Calculated properties

The reaction Ti(NMe2)3* → Ti(NMe2)2* + NMe2* (further dissociation; following Ti(NMe2)4 → Ti(NMe2)3* + NMe2*; the grafted Ti is bonded to three Cu of the surface) on bare Cu(111) (0.88 nm² cell) was studied in r2SCAN+rVV10 (remark: a structure isn't fully relaxed; the saddle may be that of another motion), where its TS bond length of the Ti–N bond that is cleaved equals 3.36 Å and its ν_i(TS), lower bound equals 35 1/cm.